formula	case	theory	remark	result
reaction InF(OH)2(g) + e⁻ → InF(OH)⁻(g) + OH(g)	-	CCSD(T)//ωB97X-D3(BJ)	not checked against measurements	thermodynamic threshold (T = 0 K) 0.71 eV
bond cleavage in SiH3Cl* giving SiH2Cl* + H* on Si-terminated C54-TiSi2(111) after preadsorption of 17.6 Ti atoms nm⁻²	in-plane cell area 1.36 nm²	rev-vdW-DF2	this method missed its lab check on clean surfaces' barriers; the program warned about an electronic state; an adsorbed state may be short-lived; the path may rise further; only an estimate, as no saddle converged; a reactant or product has no intact minimum; further bonds break past the saddle	Ea of the reverse step, with the products adsorbed apart as the reference 3.10 eV
gas-phase dissociative electron attachment e⁻ + SnCl3(OMe) → SnCl2(OMe) + Cl⁻	-	B2GP-PLYP-D3(BJ)//ωB97X-D3(BJ)	not checked against measurements	thermodynamic threshold (T = 0 K) 0.02 eV
borophosphosilicate glass with three B and two P to 14 Si (modelled as Si28B6P4O75)	one H2O molecule, at one cell's lowest site, centred 1.99 Å from the nearest atom of the undisturbed glass, closest contact H to O 1.54 Å, at rest	r2SCAN+rVV10	the glass is a bond-switching model	highest harmonic frequency of the guest (host atoms fixed) 3590 cm⁻¹; ω_harm of the guest (2nd highest mode, fixed host) 2740 cm⁻¹; rigid-host harmonic frequency ω of guest mode 3 (in descending order of frequency) 1600 cm⁻¹; rigid-host harmonic frequency ω of guest mode 4 (in descending order of frequency) 1140 cm⁻¹; rigid-host harmonic frequency ω of guest mode 5 (in descending order of frequency) 980 cm⁻¹; rigid-host harmonic frequency ω of guest mode 6 (in descending order of frequency) 610 cm⁻¹
o-HfO2 (Pca21) with 6.25 cation % Y filled layer by layer into adjacent cation planes stacked along [001] and compensating vacancies at 1.56% of the O positions	no external stress, supercell composition Hf30Y2O63	PBEsol	not checked against measurements	a-axis lattice parameter 5.236 angstrom; unit-cell parameter b 5.035 angstrom; c-axis lattice constant 5.067 angstrom
single W atom on free-standing 1L 1H-MoS2 with one S vacancy in the upper face at ε = +6% (biaxial tension)	adatom arriving from the upper side, at its relaxed position	r2SCAN+rVV10	this method missed its lab check	z coordinate relative to the sheet's mid-plane 1.01 angstrom
the reaction CH3CH2CH3* → CH3CH2CH2* + H* on Si-terminated TiSi(210) (axes b < c < a)	-	RPBE//rev-vdW-DF2	-	transition-state energy referenced to the vapor-phase reactant 1.50 eV
glassy Al2SiO5	reaction Si-O + NH3 → Si-NH2 + H-O of one molecule with one Si-O bond, at one typical 1.66 Å bond of the attacked SiO4 unit, leaving O shared by 1 Si and 2 Al, its other bonds at 106° and 116° to this one	rev-vdW-DF2 on r2SCAN+rVV10 geometries	not checked against measurements; a learned potential made the glass; other bonds change too; the search is unsure in glasses with a metal	reactant complex energy with respect to the isolated molecule and the empty glass -0.55 eV